DFT results

- K2ZrSnTe5 [P-1]: r2SCAN+rVV10 magnetic moment 0.00 μB per atom